Q: What does DFT (LDA) give for Cs4AuCuAs2 (space group C2/m) (+1.5% uniaxial strain along [100])?
A: The calculated smallest direct gap is 0.889 eV.

Task: estimate the GW (G₀W₀@HSE06) result for MgHg2Te3 (space group Imm2) (at 2 GPa).
Answer: calculated smallest direct gap 1.400 eV

Q: What does hybrid DFT (HSE06) give for ScB4N5 (space group I-4m2) (cell parameters taken from AlB4N5)?
A: The calculated smallest direct gap is 2.263 eV.

Task: estimate the hybrid DFT (HSE06) result for Mg2Cd5S7 (space group R3m).
Answer: calculated smallest direct gap 2.485 eV

Task: estimate the M05-2X result for orthorhombic AgCNS (space group Pnnm) (-2% (001) biaxial strain).
Answer: calculated smallest direct gap 6.022 eV

Q: What does DFT (LDA) give for ZrSnPtS6 (space group P3m1)?
A: The calculated smallest direct gap is 1.166 eV.

Q: What does hybrid DFT (HSE06) give for Fr4ZnSb2 (space group R-3m)?
A: The calculated smallest direct gap is 1.208 eV.

Q: What does DFT (PBEsol) give for Pb2SnSTe2 (space group P3m1)?
A: The calculated smallest direct gap is 0.218 eV.